rMS-RPBEl predicts that HfTa2AlC4 (P-1) has a N(E) within ~0.4 eV of EF of 0.186 states/eV per atom.
BEEF-vdW predicts that PbCoZrLi (#131) has a N(E) within ~0.4 eV of EF of 0.442 states/eV per atom, a spin polarization around the Fermi energy of -25.91 % and a largest single-site spin moment (m_max) of 0.749 μB.
LAK predicts that In2AgBa2O6 (#12) has a N(E) within ~0.4 eV of EF of 0.213 states/eV per atom.
PBEsol+SOC gives AlPdGd (#62) a N(E) within ~0.4 eV of EF of 0.855 states/eV per atom, a largest single-site spin moment (m_max) of 6.779 μB and a highest atom-resolved orbital moment mL in absolute value of 0.061 μB.
PBEsol gives Pt2Mn (#141) a N(E) within ~0.4 eV of EF of 0.677 states/eV per atom and a largest single-site spin moment (m_max) of 3.593 μB.
WC predicts that TiTa2Ge3C6 (#156) has a N(E) within ~0.4 eV of EF of 0.303 states/eV per atom.
LDA gives Co4TiZr3Ge4 (#6) a N(E) within ~0.4 eV of EF of 0.743 states/eV per atom.
r2SCAN gives Nb2CoLaO7Br (#123) (+1.5% (001) biaxial strain, out-of-plane dimension fixed) a N(E) within ~0.4 eV of EF of 0.240 states/eV per atom, a spin polarization around the Fermi energy of -96.94 %, a largest single-site spin moment (m_max) of 2.646 μB, a ΔE vs. the undeformed cell of 5.873 meV atom⁻¹ and a mean in-plane normal stress in the tension-positive convention of 4.410 GPa.
TM gives Mn2ScBa3O9 (#164) a N(E) within ~0.4 eV of EF of 0.730 states/eV per atom and a largest single-site spin moment (m_max) of 2.394 μB.
r2SCAN gives Nb3BaO8 (#12) a N(E) within ~0.4 eV of EF of 0.417 states/eV per atom.
LDA predicts that MoNb4Ge3 (#140) has a N(E) within ~0.4 eV of EF of 0.599 states/eV per atom.
r2SCAN predicts that AlRe8Ti3 (#156) (biaxial ε∥ = +1.5%, (0001) plane) (remark: doubtful: the average over energy may be far from the value at the Fermi level itself, and can even change the other way) has a N(E) within ~0.4 eV of EF of 0.769 states/eV per atom.
HSEsol predicts that Ag2Ni4Mg5Li7 (#8) (+1% (001) biaxial strain, out-of-plane dimension fixed) has a N(E) within ~0.4 eV of EF of 0.319 states/eV per atom.
SCAN+rVV10 predicts that AlW2TiC2 (#194) (biaxial ε∥ = -1.5%, (0001) plane) has a N(E) within ~0.4 eV of EF of 0.395 states/eV per atom.
optB88-vdW predicts that Bi (bismuth) (#62) has a N(E) within ~0.4 eV of EF of 0.478 states/eV per atom.
PBEsol predicts that La4AsSe7 (P-4m2) has a N(E) within ~0.4 eV of EF of 0.178 states/eV per atom.
WC predicts that Ag2Au8NbTa (#123) has a N(E) within ~0.4 eV of EF of 0.477 states/eV per atom.
r2SCAN gives Sr4MgZn3Ge4 (C2/c) a N(E) within ~0.4 eV of EF of 0.192 states/eV per atom and an energy difference ΔE with respect to the Imm2 ordered configuration of -1.342 meV atom⁻¹.
r2SCAN gives MnCo2Fe9 (#123) a N(E) within ~0.4 eV of EF of 0.611 states/eV per atom, a spin polarization around the Fermi energy of -56.04 %, a shear modulus (VRH average) of 86.96 GPa, a Young's modulus E in the Hill approximation of 224.2 GPa, an elastic constant C11 of 303.8 GPa and an elastic constant C12 of 82.37 GPa.
HSE06+D3(BJ) predicts that TiPt3TeSe7 (#8) (biaxial ε∥ = +1.6%, (001) plane) has a N(E) within ~0.4 eV of EF of 0.061 states/eV per atom.
vdW-DF predicts that Bi2Pd3Se2 (#12) (+1.5% [001] uniaxial strain, lateral dimensions fixed) has a N(E) within ~0.4 eV of EF of 0.386 states/eV per atom, a ΔE vs. the undeformed cell of 1.251 meV atom⁻¹ and a uniaxial normal stress (compression negative) of 1.072 GPa.
OFR2 gives Pt3Ta (#59) a N(E) within ~0.4 eV of EF of 0.527 states/eV per atom.
HSE12 gives GaAlCd2Ti2Hf2 (#25) (same cell size and shape as Hf2Ti2In2AlGa) a N(E) within ~0.4 eV of EF of 0.639 states/eV per atom.
r2SCAN gives TaWMo2Co12 (P-6m2) (+2% biaxial strain in the (0001) plane) a N(E) within ~0.4 eV of EF of 0.684 states/eV per atom, a spin polarization around the Fermi energy of -3.04 %, a largest single-site spin moment (m_max) of 0.660 μB, a ΔE vs. the undeformed cell of 14.83 meV atom⁻¹ and a mean in-plane normal stress in the tension-positive convention of 10.38 GPa.
MVS predicts that AlAgPdHf (#215) has a N(E) within ~0.4 eV of EF of 0.371 states/eV per atom.
PBEsol gives Cr2HfN (#65) a N(E) within ~0.4 eV of EF of 0.979 states/eV per atom.
HSE06 gives Pd4Mo4VTi3 (#2) a N(E) within ~0.4 eV of EF of 0.473 states/eV per atom.
optPBE-vdW gives YIn2Hf3C5N (P1) a N(E) within ~0.4 eV of EF of 0.404 states/eV per atom.
r2SCAN gives Sn7Si2C3 (#156) a N(E) within ~0.4 eV of EF of 0.344 states/eV per atom.
r2SCAN gives Cu3AsSe4 (#42) a N(E) within ~0.4 eV of EF of 0.342 states/eV per atom.
PBEsol+SOC gives Rh2FeGe (#139) (up-up-down spin configuration) a N(E) within ~0.4 eV of EF of 0.923 states/eV per atom, a largest single-site spin moment (m_max) of 2.976 μB, a highest atom-resolved orbital moment mL in absolute value of 0.071 μB and an energy relative to the FM-initialized state of 61.59 meV per Fe atom.
r2SCAN predicts that Ni12Pd3Fe (#123) has a N(E) within ~0.4 eV of EF of 1.010 states/eV per atom, a spin polarization around the Fermi energy of -72.82 % and a largest single-site spin moment (m_max) of 3.102 μB.